Computed values

- PtAuGa2 (P-3m1), Si substituting for Ga, 8.33% Si: MS-PBEl mean density of states in a window of roughly ±0.4 eV centred on E$_F$ 0.373 states/eV per atom
- Hf$_3$Sr$_2$S$_8$ (C2/m), $\mathrm{P_{S}}$ defect (site 2 of 3), 1 of 16 replaced: SevenNet-l3i5+D3(BJ) (machine-learned potential) energy of substitution 2.57 eV
- TiVO4 (I41md): DFT (PBEsol) C$_{13}$ 144.6 GPa, C$_{33}$ 371.4 GPa, C$_{44}$ 110.5 GPa, maximum spin magnetic moment on a single atom 0.786 μ_B, Poisson's ratio (Voigt–Reuss–Hill average) 0.298, longitudinal sound velocity v$_l$ (polycrystalline) 8.845 km/s
- TaMo4Se10 (P1): HSE06+D3(BJ) mean density of states in a window of roughly ±0.4 eV centred on E$_F$ 0.269 states/eV per atom
- Ni$_3$Mn (P6$_3$/mmc): r2SCAN meta-GGA unit-cell parameter a 5.041 angstrom, cell length c 4.091 angstrom
- CuAgBa$_2$ (R3m), neutral $\mathrm{V_{Ag}}$ defect, 28-atom host supercell, chemical potentials taken from the elemental phases: HSE06 hybrid DFT (remark: doubtful: it includes the strain energy of another functional's geometry) defect formation energy 0.88 eV
- K2Li2RhO4 (C2/m): r2SCAN+D3(BJ) maximum spin magnetic moment on a single atom 0.564 μ_B
- caesium metaphosphate (Pnma), neutral $\mathrm{V_{O}}$ defect (2-fold site), 40-atom host supercell, chemical potentials taken from the elemental phases: HSE06 hybrid DFT (remark: doubtful: it includes the strain energy of another functional's geometry) defect formation energy 4.11 eV
- HfLi$_2$Na$_2$O$_4$ (001) (C2/m), 6.1-Å-thick slab: DFT (PBEsol) VBM depth below vacuum 4.19 eV
- Al$_2$In$_2$PSb$_3$ (Pm), neutral $\mathrm{V_{Sb}}$ defect (site 1 of 3), 32-atom host supercell, chemical potentials taken from the elemental phases: r2SCAN meta-GGA (remark: doubtful) defect formation energy 1.59 eV
- SnHf$_2$S$_5$Se, $\mathrm{Zr_{Hf}}$ defect (next to 6 S) in a sheet, 1 of 6 replaced: DFT-LDA (remark: doubtful) VBM depth below vacuum 6.48 eV
- indium sulphide (Pbam), $\mathrm{Br_{S}}$ defect (site 2 of 3), 1 of 24 replaced: MACE-MPA-0+D3(BJ) (machine-learned potential) energy of substitution -0.15 eV